First-principles data

## Pm-3m MgAu(110) on Cmc2_1 Sr2Nb2O7(010)
r²SCAN+rVV10 results
remark: this method failed a lab check: work of separation
work of separation: 0.858 J/m²

## two-layer NbTe2
r²SCAN+rVV10 results
remark: this method failed a lab check: work of separation
work of separation: 0.473 J/m²

## Cmc2_1 SrBi2Ta2O9(100) on C2/m As2Te3(001)
r²SCAN+rVV10 results
work of separation: 0.384 J/m²
shortest distance across: 1.85 Å
interface dipole: 0.241 eV

## Fm-3m Al(111) on I4_1/amd GdVO4(100)
r²SCAN+rVV10 results
remark: this method failed a lab check: work of separation
work of separation: 0.837 J/m²

## F-43m GaAs(110) on R-3c AlF3(10-14)
r²SCAN+rVV10 results
work of separation: 0.568 J/m²
shortest distance across: 2.06 Å
interface dipole: -1.57 eV

## I4/mmm TiAl3(112) on P-42_1c Pd4Se(001)
r²SCAN+rVV10 results
work of separation: 4.39 J/m²
shortest distance across: 2.40 Å
contact potential: -0.595 eV

## Pmc2_1 ScAlN2(010) [wurtzite (10-10)] on F-43m GaN(100)
r²SCAN+rVV10 results
work of separation: 3.28 J/m²
shortest distance across: 1.77 Å
interface dipole: -0.585 eV

## Pbcn Mo2C(101) on P-6m2 WN(10-10)
r²SCAN+rVV10 results
work of separation: 2.92 J/m²
shortest distance across: 1.99 Å
contact potential: -0.633 eV